Calculated properties

In₂Ga₃AsSb₄ (space group Cm, monoclinic), neutral V_{Ga} defect (site 3 of 3), 30-atom cell, chemical potentials of the pure elements by GGA-PBEsol (remark: doubtful) → defect formation energy 2.0 eV
ScGaN2 (space group C2/m), neutral Ga vacancy, 32-atom cell, from the pure elements by r²SCAN+D3(BJ)-ATM → defect formation energy 5.7 eV
Zr₄N (space group Pm3̄m, cubic), neutral V_{Zr} defect (12-fold site), 40-atom cell, N-rich growth conditions by vdW-DF-C09 (remark: doubtful: it includes the strain energy of another functional's geometry) → defect formation energy 1.5 eV
Cr₂Ti₂NbN₅ (space group I4mm, tetragonal), neutral V_{Ti} defect (site 1 of 2), 50-atom cell, chemical potentials of the pure elements by GGA-PBEsol (remark: not the ground state) → defect formation energy 3.2 eV
La₂Te₅ (space group Cmcm, orthorhombic), neutral V_{Te} defect (site 2 of 5), 28-atom cell, La-rich growth conditions by PET-OMAD-S (machine-learned potential) (remark: doubtful: it includes the strain energy of another functional's geometry) → defect formation energy 0.4 eV
TiMnO₄ (space group P2/c, monoclinic), neutral V_{Mn} defect, 24-atom cell, chemical potentials of the pure elements by HSE06 hybrid DFT (remark: not the ground state; doubtful: it includes the strain energy of another functional's geometry) → defect formation energy 12.5 eV
Li₂LaYTe₄ (space group P2/m, monoclinic), neutral Li_{Y} defect, 32-atom cell, chemical potentials of the pure elements by r2SCAN meta-GGA → defect formation energy 4.3 eV
Sr₃Pd₃Si (space group P1̄, triclinic), neutral V_{Si} defect, 28-atom cell, chemical potentials of the pure elements by HSE06 hybrid DFT (remark: doubtful: it includes the strain energy of another functional's geometry) → defect formation energy 1.8 eV
SrScAgSeTe₂ (space group Cmcm, orthorhombic), neutral Oᵢ defect, 36-atom cell, chemical potentials of the pure elements by HSE06 hybrid DFT (remark: doubtful: it includes the strain energy of another functional's geometry) → defect formation energy -1.6 eV
Cd4HgS4Se (space group Cm), neutral S vacancy (site 2 of 4), 30-atom cell, from the pure elements by SG4 → defect formation energy 2.6 eV
WPd₆Zn (space group P4/mmm, tetragonal), neutral Pd_{W} defect, 32-atom cell, chemical potentials of the pure elements by PET-OMat-S (machine-learned potential) → defect formation energy 0.1 eV
ZrPtSe₂Te₂ (space group P3̄m1, trigonal), neutral V_{Se} defect, 24-atom cell, chemical potentials of the pure elements by rVV10 → defect formation energy 3.4 eV
Ga2TaSbO8 (space group Cmmm), neutral O vacancy (next to 2 Ga and 1 Ta), 24-atom cell, from the pure elements by r2SCAN meta-GGA → defect formation energy 5.8 eV
Y₃RhGe₃ (space group P1̄, triclinic), neutral Ge_{Rh} defect, 28-atom cell, chemical potentials of the pure elements by PET-MAD-S 1.6 (machine-learned potential) → defect formation energy 1.4 eV
Ga₆P₄AsSb (space group Pm, monoclinic), neutral P_{Ga} defect (site 1 of 6), 24-atom cell, chemical potentials of the pure elements by MACE-MPA-0 (machine-learned potential) → defect formation energy 2.2 eV
beta-PtO₂, neutral V_{Pt} defect, 24-atom cell, O-rich growth conditions by GGA-PBEsol (remark: doubtful) → defect formation energy 2.1 eV
NbAgIn₂ (space group P4/mmm, tetragonal), neutral V_{Ag} defect, 32-atom cell, chemical potentials of the pure elements by HSE06 hybrid DFT (remark: doubtful: it includes the strain energy of another functional's geometry) → defect formation energy 0.9 eV
VCl₂I (space group Amm2, orthorhombic), neutral I_{Cl} defect (site 2 of 3), 32-atom cell, chemical potentials of the pure elements by r²SCAN+D3(BJ) → defect formation energy 1.0 eV
Zr₃PdZn₂ (space group P4/mmm, tetragonal), neutral Zr_{Zn} defect, 24-atom cell, chemical potentials of the pure elements by GGA-PBEsol → defect formation energy 0.8 eV
ZrCr₆Ge₆ (space group P6/mmm, hexagonal), neutral Cᵢ defect, 39-atom cell, chemical potentials of the pure elements by OFR2 (remark: doubtful: it includes the strain energy of another functional's geometry) → defect formation energy 2.4 eV
Ba₃Sr₃As₄P₂ (space group P6̄2m, hexagonal), neutral As_{P} defect, 36-atom cell, chemical potentials of the pure elements by SCAN+rVV10 (remark: doubtful: it includes the strain energy of another functional's geometry) → defect formation energy -0.1 eV
ordered Ta₀.₅Nb₁.₅O₅ (space group P1, triclinic), neutral V_{Nb} defect (site 2 of 3), 28-atom cell, chemical potentials of the pure elements by r²SCAN+D3(BJ) (remark: doubtful: it includes the strain energy of another functional's geometry) → defect formation energy 13.7 eV
Ga6N2P3As (space group P3m1), neutral Ga vacancy (next to 3 N and 1 P), 48-atom cell, from the pure elements by DFT-LDA (remark: doubtful: it includes the strain energy of another functional's geometry) → defect formation energy 4.2 eV
MnNi14As (space group P4/mmm), neutral O interstitial, 32-atom cell, from the pure elements by BEEF-vdW (remark: doubtful: it includes the strain energy of another functional's geometry) → defect formation energy 1.2 eV
Heusler HfNi₂Al (space group Fm3̄m, cubic), neutral Al_{Ni} defect, 32-atom cell, chemical potentials of the pure elements by PET-OMat-S (machine-learned potential) → defect formation energy 0.8 eV
HfCoSn (space group P6̄2c, hexagonal), neutral Hf_{Co} defect (10-fold site), 36-atom cell, chemical potentials of the pure elements by r2SCAN meta-GGA → defect formation energy 3.2 eV
Mo₃S₃I (space group R3̄, rhombohedral), neutral V_{Mo} defect, 28-atom cell, chemical potentials of the pure elements by r2SCAN meta-GGA → defect formation energy 2.3 eV
Sr₄P₂ClBr (space group P2/m, monoclinic), neutral Liᵢ defect, 32-atom cell, chemical potentials of the pure elements by SevenNet-l3i5 (machine-learned potential) → defect formation energy 0.3 eV
Ti₁₂AgIn₃ (space group P4/mmm, tetragonal), neutral Ag_{In} defect (site 2 of 2), 32-atom cell, chemical potentials of the pure elements by mBEEF (remark: doubtful: it includes the strain energy of another functional's geometry) → defect formation energy 0.9 eV
Cs₂CdNiF₆ (space group Fm3̄m, cubic), neutral V_{Cs} defect, 30-atom cell, chemical potentials of the pure elements by r²SCAN+rVV10 (remark: not the ground state; doubtful: the run may have ended in a false, metastable or unconverged electronic or spin state) → defect formation energy 5.9 eV
LaRuNAs (space group P4/nmm, tetragonal), neutral V_{N} defect, 32-atom cell, chemical potentials of the pure elements by GGA-PBEsol → defect formation energy 1.2 eV
Ca₃Pd₄Bi₂ (space group C2/m, monoclinic), neutral V_{Pd} defect (10-fold site), 36-atom cell, chemical potentials of the pure elements by vdW-DF-cx (remark: doubtful: it includes the strain energy of another functional's geometry) → defect formation energy 0.5 eV